SevenNet-l3i5 (machine-learned potential) predicts that Be2CdZn2Te5 (space group R3m) (remark: without LO-TO splitting) has an ω_max(Γ) of 407 cm⁻¹. GGA-PBEsol predicts that Cu4Cd2SiGeS8 (space group Pm) (remark: without LO-TO splitting) has an ω_max(Γ) of 496 cm⁻¹. vdW-DF-C09 gives Na3Cd2Cl7 (space group I4/mmm) (remark: without LO-TO splitting) an ω_max(Γ) of 301 cm⁻¹. GGA-PBEsol gives potassium hexafluorotantalate (space group Fm-3m) (remark: without LO-TO splitting) an ω_max(Γ) of 688 cm⁻¹. r²SCAN gives CdPb4SSe4 (space group I-4m2) (on the lattice of CdHg4SSe4) (remark: without LO-TO splitting) an ω_max(Γ) of 279 cm⁻¹. HSE gives VNi (space group P21/m) (remark: without LO-TO splitting) an ω_max(Γ) of 309 cm⁻¹. HSEsol+SOC predicts that MgZnTe2 (space group I-42d) (biaxial ε_∥ = +1%, (110) plane) (remark: without LO-TO splitting) has an ω_max(Γ) of 260 cm⁻¹. PET-OMat-S (machine-learned potential) predicts that Y4C2SbAs (space group P-6m2) (remark: without LO-TO splitting) has an ω_max(Γ) of 462 cm⁻¹. GGA-PBEsol gives SrYAl4 (space group I-4m2) (remark: without LO-TO splitting) an ω_max(Γ) of 400 cm⁻¹. PET-OMat-S (machine-learned potential) predicts that dizirconium silicide (space group I4/mcm) ((001) in-plane biaxial strain of +1.6%, no out-of-plane cell relaxation) (remark: without LO-TO splitting) has an ω_max(Γ) of 313 cm⁻¹. SevenNet-0 (machine-learned potential) predicts that Mg2Ni3As (space group R-3m) (remark: without LO-TO splitting) has an ω_max(Γ) of 341 cm⁻¹. SevenNet-0 (machine-learned potential) gives Cs3FI2 (space group P-3m1) (remark: doubtful: it relaxed to a cell whose proportions differ from the given one's by over 8%; without LO-TO splitting) an ω_max(Γ) of 114 cm⁻¹. rVV10 predicts that Al2ZrN2 (space group R-3m) (at the lattice parameters of Sc2ZrN2) (remark: without LO-TO splitting) has an ω_max(Γ) of 369 cm⁻¹. GGA-PBEsol gives Ti4Ta4SiGe3 (space group Amm2) (remark: without LO-TO splitting) an ω_max(Γ) of 370 cm⁻¹. SevenNet-l3i5+D3(BJ) (machine-learned potential) gives AgAuS (space group P21/m) (biaxial ε_∥ = +2%, (100) plane) (remark: without LO-TO splitting) an ω_max(Γ) of 323 cm⁻¹. GGA-PBEsol predicts that PtAl4Si (space group R-3m) (remark: without LO-TO splitting) has an ω_max(Γ) of 322 cm⁻¹. GGA-PBEsol predicts that Ru2CuAl (space group I4/mmm) (at the lattice parameters of Pt2CuAl) (remark: without LO-TO splitting) has an ω_max(Γ) of 305 cm⁻¹. rVV10 predicts that HfSn2Se6 (space group R-3) (uniaxial [11-20] strain of +1.2%) (remark: without LO-TO splitting) has an ω_max(Γ) of 207 cm⁻¹. DFT-LDA predicts that NaScTe2 (space group P-3m1) (remark: without LO-TO splitting) has an ω_max(Γ) of 262 cm⁻¹. PET-MAD-S 1.6 (machine-learned potential) gives K2HgSnSe4 (space group I-42m) (biaxial ε_∥ = -3%, (001) plane) (remark: without LO-TO splitting) an ω_max(Γ) of 237 cm⁻¹. GGA-PBEsol gives Cs2AgAuTiS4 (space group C222) (at 1 GPa) (remark: without LO-TO splitting) an ω_max(Γ) of 407 cm⁻¹. r²SCAN predicts that alpha-ZnP2 (space group P43212) (+3% biaxial strain in the (001) plane) (remark: without LO-TO splitting) has an ω_max(Γ) of 466 cm⁻¹. r²SCAN gives Nb2Ru (space group I4/mmm) (remark: without LO-TO splitting) an ω_max(Γ) of 258 cm⁻¹. HSE gives CuSn2GaO4 (space group C2/m) (remark: without LO-TO splitting) an ω_max(Γ) of 654 cm⁻¹. HSE predicts that Ba3HfZr2O9 (space group P-3m1) (+3.38% shear strain between [0001] and [11-20]) (remark: without LO-TO splitting) has an ω_max(Γ) of 802 cm⁻¹. DFT-LDA gives AuNbF6 (space group Fm-3m) (remark: without LO-TO splitting) an ω_max(Γ) of 675 cm⁻¹. r²SCAN gives Ta4CoSi (space group I422) (+1.6% uniaxial strain along [110]) (remark: without LO-TO splitting) an ω_max(Γ) of 431 cm⁻¹. BEEF-vdW predicts that V3Zn (space group P4/mmm) (remark: without LO-TO splitting) has an ω_max(Γ) of 301 cm⁻¹. r²SCAN predicts that KBiSeTe (space group R3m) (remark: without LO-TO splitting) has an ω_max(Γ) of 144 cm⁻¹. MACE-MPA-0 (machine-learned potential) gives In4Co4BiSb3 (space group P-43m) (remark: without LO-TO splitting) an ω_max(Γ) of 175 cm⁻¹. HSE gives SrCa2LaNi (space group P4/mmm) (-2.25% biaxial strain in the (100) plane) (remark: without LO-TO splitting) an ω_max(Γ) of 200 cm⁻¹. PET-OMat-S (machine-learned potential) gives Ga2B2N2SbAs (space group Cm) (remark: without LO-TO splitting) an ω_max(Γ) of 828 cm⁻¹.